DFT-r2SCAN run on Gd2OSe2 [#62], at 600 K finished: lattice thermal conductivity along the a axis within a single 100 nm grain = 0.55 W m-1 K-1, lattice thermal conductivity along the b axis within a single 100 nm grain = 2.1 W m-1 K-1, single-grain lattice thermal conductivity κ_l (c axis, 100 nm grain) = 1.0 W m-1 K-1
HSE06 with spin–orbit coupling run on vacancy-ordered double perovskite cesium hexachlorotitanate, holes in the valence band finished: absolute Seebeck coefficient S(T = 300 K) at doping level N = 1e+18 cm⁻³ = 739 μV/K, absolute Seebeck coefficient S(T = 300 K) at doping level N = 1e+19 cm⁻³ = 540 μV/K, absolute Seebeck coefficient S(T = 300 K) at doping level N = 1e+20 cm⁻³ = 344 μV/K, absolute Seebeck coefficient S(T = 300 K) at doping level N = 1e+21 cm⁻³ = 157 μV/K
DFT-r2SCAN run on Bi2InO4F [#12] finished: mean LO phonon frequency ω_LO = 52 meV
DFT-r2SCAN run on ZrNi4Zn [#216] finished: electrical resistivity at 300 K = 33.0 μΩ-cm
DFT-r2SCAN run on InNb2O6 [C2/m] finished: volume = 13.5 Å³/atom
r²SCAN+rVV10 run on galena (lead sulfide) [#225] finished: frequency-pressure slope of the highest phonon mode = 13.7 cm-1/GPa, mode gamma of the highest-energy phonon = 13.7, lowest Grüneisen parameter among modes from 50 cm-1 upward = 13.7, elastic bulk modulus = 61 GPa; vs experiment: bulk modulus 52.9 GPa
r²SCAN+rVV10 run on In3AsSe3 [#31], at 300 K finished: cubic-to-harmonic force ratio in percent at classical thermal displacements = 20, Γ_4ph as a percentage of Γ_total for heat-carrying phonons = 28, percent of lattice heat conduction due to interband phonon tunneling = 4
DFT-r2SCAN run on Ba2SrSn2O7 [#139] finished: theoretical band gap = 2.87 eV